Y4CNSe2 (space group P2/m, No. 10), B-for-N substitution (BN), 1/4 substitution
functional: DFT-HSE06
electronic DOS in a window of about ±0.4 eV centered on the Fermi energy: 0.150 states/eV per atom

Sc2RuNi (space group P4/mmm, No. 123), Au-for-Ni substitution (AuNi), 1/8 substitution
functional: DFT (LDA)
electronic DOS in a window of about ±0.4 eV centered on the Fermi energy: 0.469 states/eV per atom

TaPt4Zn3 (space group P4/mmm, No. 123), Ga-for-Zn substitution (GaZn) (site 2 of 2), 8.33% Ga-doped
functional: DFT-PBEsol
electronic DOS in a window of about ±0.4 eV centered on the Fermi energy: 0.333 states/eV per atom

Fe2Co3Pd3 (space group P-4m2)
functional: DFT-r2SCAN
electronic DOS in a window of about ±0.4 eV centered on the Fermi energy: 0.624 states/eV per atom
spin polarisation in the vicinity of the Fermi level: -59.63 %
maximum site-projected spin moment: 3.355 μB

NbW2S4Te2 (space group P1, No. 1), neutral W-on-Te antisite (WTe) (site 1 of 2), 36-atom supercell
functional: rVV10
electronic DOS in a window of about ±0.4 eV centered on the Fermi energy: 0.313 states/eV per atom

Ta2Mo2Se5Te3 (space group P3m1, No. 156), neutral vacant Se site (VSe) (site 2 of 5), 36-atom supercell
functional: rVV10
electronic DOS in a window of about ±0.4 eV centered on the Fermi energy: 0.449 states/eV per atom
spin polarisation in the vicinity of the Fermi level: -4.16 %
M_tot per cell: 1.657 μB
maximum site-projected spin moment: 0.273 μB

Y6CuSe3S2 (space group C2/m, No. 12), P-for-S substitution (PS), 1/8 substitution
functional: DFT-r2SCAN
electronic DOS in a window of about ±0.4 eV centered on the Fermi energy: 0.390 states/eV per atom

YCd15Se16 (space group Im-3m, No. 229)
functional: DFT-r2SCAN
electronic DOS in a window of about ±0.4 eV centered on the Fermi energy: 0.065 states/eV per atom

CsAgF3 (space group I4/mcm, No. 140)
functional: DFT-r2SCAN
electronic DOS in a window of about ±0.4 eV centered on the Fermi energy: 0.255 states/eV per atom

ScTe (space group P63/mmc), (11-20) surface, 8.1 Å film
functional: DFT-PBEsol
electronic DOS in a window of about ±0.4 eV centered on the Fermi energy: 0.907 states/eV per atom

HfTiBi (space group Pnma, No. 62)
functional: mTASK
electronic DOS in a window of about ±0.4 eV centered on the Fermi energy: 0.590 states/eV per atom

Ta3Mo5 (space group I4mm, No. 107), vanadium-for-Ta substitution (next to 8 Mo and 6 Ta), 1/12 substitution
functional: DFT-HSE06
electronic DOS in a window of about ±0.4 eV centered on the Fermi energy: 0.437 states/eV per atom

La2ScPt3Si4 (space group P-4m2, No. 115), neutral interstitial Pt (Pt(i)), 30-atom supercell
functional: r²SCAN+SOC
electronic DOS in a window of about ±0.4 eV centered on the Fermi energy: 0.389 states/eV per atom

niobium monosulfide (space group P-3m1, No. 164), Ag-for-Nb substitution (AgNb), 1/18 substitution
functional: DFT-HSE06
electronic DOS in a window of about ±0.4 eV centered on the Fermi energy: 0.439 states/eV per atom

PtRhNiAl3 (space group I4/mmm, No. 139)
functional: optB88-vdW
electronic DOS in a window of about ±0.4 eV centered on the Fermi energy: 0.391 states/eV per atom

Co2Pd3Ni3 (space group Cm), Cu substituting for Pd (next to 4 Co, 5 Ni and 3 Pd), 1 in 9
functional: N12
electronic DOS in a window of about ±0.4 eV centered on the Fermi energy: 1.315 states/eV per atom
spin polarisation in the vicinity of the Fermi level: -62.36 %
M_tot per cell: 17.84 μB
maximum site-projected spin moment: 1.739 μB